YHfZr2 (Cmmm) by HSE12s => DOS within ~0.2 eV of E_F 1.271 states/eV per atom, average Fermi velocity 3.872 10⁵ m/s
vanadium molybdenum nitride (VMoN) (P4/nmm) by r2SCAN => DOS within ~0.2 eV of E_F 0.577 states/eV per atom
hafnium titanium nitride (Hf₂TiN₃) (Immm) by r2SCAN+rVV10 => DOS within ~0.2 eV of E_F 0.370 states/eV per atom
Ta-Mo compound Ta₃Mo (Cmcm) by PBEsol => DOS within ~0.2 eV of E_F 1.010 states/eV per atom
Zr-Ta-Ir compound Zr₅TaIr₂ (P-4m2) by r2SCAN => DOS within ~0.2 eV of E_F 1.068 states/eV per atom
Pd-Zn compound Pd₂Zn₃ (R-3m) by rMS-RPBEl => DOS within ~0.2 eV of E_F 0.191 states/eV per atom
Mg-Ca compound Mg₃Ca (Fm-3m) by vdW-DF-cx (remark: doubtful: the k-mesh, or the interpolation on it, may be too coarse) => DOS within ~0.2 eV of E_F 0.585 states/eV per atom, average Fermi velocity 6.392 10⁵ m/s
hafnium nickel boride (HfNi₂B₂) (I4/mmm) by r2SCAN+rVV10 => DOS within ~0.2 eV of E_F 0.507 states/eV per atom
Ru3Cu2Ag (P3m1), on the lattice of Ru3Ir2Ag by PBEsol => DOS within ~0.2 eV of E_F 1.067 states/eV per atom, spin polarization near the Fermi level -1.52 %, largest local magnetic moment (spin contribution) 0.341 μB, Drude plasma energy ħω_p averaged over directions 5.474 eV, free-carrier plasma energy in the ab plane 6.108 eV, free-carrier plasma energy in the c direction 3.911 eV
Ga₃Al₂N₂As₃ (R3m), keeping the Ga₃Al₂N₂P₃ lattice by HSE06 => DOS within ~0.2 eV of E_F 0.054 states/eV per atom
B1 titanium carbide, under uniaxial strain of -0.75% in the [001] direction by PBEsol => DOS within ~0.2 eV of E_F 0.148 states/eV per atom, Drude plasma energy ħω_p averaged over directions 3.597 eV, free-carrier plasma energy in the ab plane 3.607 eV, free-carrier plasma energy in the c direction 3.577 eV, direction-averaged ρλ 23.64 10⁻¹⁶ Ω m², (ρλ)_ab 23.23 10⁻¹⁶ Ω m²
Ti2MoAl5 (Pmmm) by PBEsol => DOS within ~0.2 eV of E_F 0.626 states/eV per atom, arithmetic mean of the Voigt and Reuss shear moduli 72.51 GPa, VRH-averaged elastic modulus E 183.4 GPa, Hill-averaged Poisson ratio 0.264, polycrystalline longitudinal sound velocity 7.158 km s⁻¹, isotropic aggregate V_S 4.051 km s⁻¹
magnesium indium nitride (Mg₆In₂N) (Fm-3m) by rev-vdW-DF2 => DOS within ~0.2 eV of E_F 0.452 states/eV per atom
TaRu2In (Fm-3m) by revTPSS => DOS within ~0.2 eV of E_F 0.141 states/eV per atom
B19 VPt (Pmma), under uniaxial strain of +3% in the [001] direction by rVV10 => DOS within ~0.2 eV of E_F 1.114 states/eV per atom, average Fermi velocity 2.916 10⁵ m/s, strain energy per atom 11.04 meV per atom, uniaxial stress (tension positive) 8.188 GPa
Ba-Au-Sn compound Ba₂Au₂Sn (Immm), +3% biaxial strain in (100), no Poisson relaxation by r2SCAN+SOC => DOS within ~0.2 eV of E_F 0.310 states/eV per atom, strain energy per atom 15.41 meV per atom, half-trace of the in-plane stress tensor (compression negative) 2.549 GPa
WC-type tantalum carbide by GW (G₀W₀@PBEsol) => DOS within ~0.2 eV of E_F 0.827 states/eV per atom, average Fermi velocity 3.637 10⁵ m/s
Y3Sb2S (P-3m1) by r2SCAN => DOS within ~0.2 eV of E_F 0.277 states/eV per atom, Drude plasma energy ħω_p averaged over directions 3.357 eV, free-carrier plasma energy in the ab plane 3.719 eV, free-carrier plasma energy in the c direction 2.480 eV, direction-averaged ρλ 29.01 10⁻¹⁶ Ω m², (ρλ)_ab 23.73 10⁻¹⁶ Ω m²
Zn-Sn-Bi compound ZnSnBi₂ (I-42d) by LDA => DOS within ~0.2 eV of E_F 0.116 states/eV per atom, arithmetic mean of the Voigt and Reuss shear moduli 19.65 GPa, VRH-averaged elastic modulus E 51.29 GPa, elastic tensor component C11 60.91 GPa, elastic tensor component C12 35.60 GPa, elastic tensor component C13 34.73 GPa
face-centered cubic gold, under uniaxial strain of +2% in the [110] direction by vdW-DF3-opt2 => DOS within ~0.2 eV of E_F 0.285 states/eV per atom, average Fermi velocity 13.47 10⁵ m/s, uniaxial stress (tension positive) 1.403 GPa
calcium nickel zinc silicide (CaNiZnSi₂) (I-4m2) by HSE06 => DOS within ~0.2 eV of E_F 0.276 states/eV per atom, arithmetic mean of the Voigt and Reuss shear moduli 59.52 GPa, VRH-averaged elastic modulus E 148.2 GPa, elastic tensor component C11 174.7 GPa, elastic tensor component C12 39.73 GPa, elastic tensor component C13 63.39 GPa
L10 NiPd (P4/mmm) by r2SCAN+rVV10 => DOS within ~0.2 eV of E_F 1.267 states/eV per atom, average Fermi velocity 3.190 10⁵ m/s, spin polarization near the Fermi level -78.66 %, largest local magnetic moment (spin contribution) 0.914 μB
Y-Ni-Ag compound Y₂NiAg (Amm2), sheared by +2.25% between the [001] and [100] axes by PBEsol => DOS within ~0.2 eV of E_F 0.669 states/eV per atom, average Fermi velocity 3.901 10⁵ m/s, strain energy per atom 0.940 meV per atom, τ_shear 0.617 GPa
La₂Cu₂GeZn (P-6m2) by vdW-DF => DOS within ~0.2 eV of E_F 0.912 states/eV per atom
Pd-Fe-Au compound Pd₂FeAu (P4/mmm) by PBEsol+SOC => DOS within ~0.2 eV of E_F 0.689 states/eV per atom, largest local magnetic moment (spin contribution) 3.001 μB, max. abs. orbital moment on a single atom 0.066 μB
Hf-Sc-Cu compound HfScCu (I4mm) by TM => DOS within ~0.2 eV of E_F 1.388 states/eV per atom, average Fermi velocity 2.140 10⁵ m/s
Al₃N₂Sb (I-4m2) by r2SCAN => DOS within ~0.2 eV of E_F 0.299 states/eV per atom
tungsten aluminum oxide (WAlO₄) (Cmmm), (001) biaxial strain, ε = -1% by r2SCAN => DOS within ~0.2 eV of E_F 0.154 states/eV per atom, strain energy per atom 3.314 meV per atom, half-trace of the in-plane stress tensor (compression negative) -5.466 GPa
molybdenum tungsten nitride (Mo₃WN₂) (Pmm2), under uniaxial strain of +1% in the [001] direction by HSE06 => DOS within ~0.2 eV of E_F 0.283 states/eV per atom, strain energy per atom 1.855 meV per atom, uniaxial stress (tension positive) 4.748 GPa
Ta3NbRh4In2 (Amm2), -0.8% biaxial strain in the (010) plane by OFR2 => DOS within ~0.2 eV of E_F 0.772 states/eV per atom
calcium platinum copper silicide (CaPtCuSi₂) (I-4m2) by optB88-vdW+SOC => DOS within ~0.2 eV of E_F 0.450 states/eV per atom
Co-In compound Co₇In (Fm-3m) by LDA (VWN) => DOS within ~0.2 eV of E_F 1.652 states/eV per atom, spin polarization near the Fermi level -75.19 %, largest local magnetic moment (spin contribution) 1.686 μB